DFT results

Formula; Case; Theory; Remark; Result
one Ti atom on free-standing graphene with a Stone-Wales defect; at the transition state for passing through; r²SCAN+rVV10; -; "out-of-plane distance from the center plane of the sheet 0.75 Å; Bader effective charge of Ti, positive for electron loss 1.70 e; Hirshfeld spin moment of Ti 0.29 μB; net magnetic moment (spin) 0 μB; shortest Ti-C distance 1.93 Å; energy penalty for distorting the sheet 8.15 eV"
lone tantalum adatom on suspended monolayer 1H-MoSe2 with one Mo vacancy and its entire first Se coordination shell of six atoms also vacant; at the saddle point for penetration through the sheet; r²SCAN+rVV10; -; "out-of-plane distance from the center plane of the sheet 0.09 Å; Bader effective charge of Ta, positive for electron loss 0.97 e; Hirshfeld spin moment of Ta 0.09 μB; net magnetic moment (spin) 1 μB; shortest Ta-Se distance 2.48 Å; shortest Ta-Mo distance 2.84 Å"
one Fe atom on unsupported monolayer h-BN with a four-atom pore (one N and its three neighbours missing); at the site where it adsorbs; r²SCAN+rVV10; this method missed its lab check; out-of-plane distance from the center plane of the sheet 0.06 Å
single Ni atom on freestanding pristine monolayer TaS2 in the 1H phase; at the saddle point for penetration through the sheet; rev-vdW-DF2; -; "out-of-plane distance from the center plane of the sheet 0.00 Å; Bader effective charge of Ni, positive for electron loss 0.15 e; Hirshfeld spin moment of Ni 0.47 μB; net magnetic moment (spin) 1.23 μB; shortest Ni-Ta distance 2.28 Å; shortest Ni-S distance 2.37 Å"
Sb adatom on freestanding 1H-MoS2 (monolayer) with one Mo atom substituted by Re; at the site where it adsorbs; r²SCAN+rVV10; this method missed its lab check; out-of-plane distance from the center plane of the sheet 3.88 Å
Fe adatom on free-standing single-layer 1H-MoS2 with a 21.8° tilt boundary of 5- and 7-fold rings containing Mo-Mo bonds; at the saddle point for penetration through the sheet; r²SCAN+rVV10; -; "out-of-plane distance from the center plane of the sheet 0.00 Å; Bader effective charge of Fe, positive for electron loss 0.56 e; shortest Fe-Mo distance 2.34 Å; shortest Fe-S distance 2.36 Å; energy penalty for distorting the sheet 1.46 eV"
one Mg atom on free-standing graphene with a divacancy rebuilt as three pentagons and three heptagons; at the transition state for passing through; r²SCAN+rVV10; -; "out-of-plane distance from the center plane of the sheet 0.00 Å; Bader effective charge of Mg, positive for electron loss 1.68 e; Hirshfeld spin moment of Mg 0.00 μB; net magnetic moment (spin) 0 μB; shortest Mg-C distance 1.79 Å; energy penalty for distorting the sheet 2.83 eV"
single K adatom on free-standing graphene containing a reconstructed V2(555-777) divacancy; at the saddle point for penetration through the sheet; r²SCAN+rVV10; -; "out-of-plane distance from the center plane of the sheet 0.05 Å; Bader effective charge of K, positive for electron loss 0.77 e; Hirshfeld spin moment of K 0.03 μB; net magnetic moment (spin) 1 μB; shortest K-C distance 2.24 Å; energy penalty for distorting the sheet 10.65 eV"